Simulation summary

Q: What does optB86b-vdW give for NbO2I in P21/m, no. 11?
A: The calculated direct band gap is 1.02 eV.